La₂RuRh₃Si₂P₂ (C2)
functional: MACE-MPA-0 (machine-learned potential)
transverse speed of sound in a polycrystal: 2.916 km/s
elastic Debye temperature: 374.2 K

Fe3Pt2Ni5 (P2/m)
functional: r²SCAN
net magnetic moment: 1.32 μB/atom

germanium(IV) sulfide (GeS₂) (P2₁/c)
functional: r2SCAN+D3(BJ)
bulk modulus: 17 GPa
measured: GeS2 (amorphous): bulk modulus = 13.5 GPa

TaMo₁₀(110) surface (C2/m), film thickness 12.4 Å
functional: PBEsol
surface energy: 3.43 J/m2

Fe₄Pt₂Pd₂Ni(100) surface (C2/m), film thickness 21.5 Å
functional: r²SCAN
work function: 4.43 eV

HfZr₂MoC₄(010) surface (C2/m), film thickness 4.8 Å
functional: PBEsol
surface energy: 3.34 J/m2

Hg₂Zn₂S₃Se (Cm)
functional: PBEsol
mean electron effective mass: 0.06 m_e

KSnFI2 (P21/m)
functional: ωB97X
calculated widest gap near the Fermi level: 7.809 eV
calculated gap between filled and empty levels: 7.809 eV

Sc₂IrAl(110) surface (P4/mmm), film thickness 11.6 Å
functional: PBEsol
density of states within about 0.2 eV of the Fermi level: 0.570 states/eV per atom

copper gallium ditelluride (CuGaTe₂) (P3m1)
functional: r²SCAN
remark: doubtful: the average over energy may be far from the value at the Fermi level itself, and can even change the other way
density of states within about 0.4 eV of the Fermi level: 0.222 states/eV per atom

Ca₂MgCu₂ (P3̄m1), Mg-site Cd, substituted fraction x = 1/6
functional: r2SCAN+rVV10
remark: doubtful
density of states within about 0.4 eV of the Fermi level: 0.639 states/eV per atom

Rb₂ReI₆(111) surface (Fm3̄m), film thickness 6.5 Å
functional: PBEsol
remark: not the ground state
ionization energy: 5.36 eV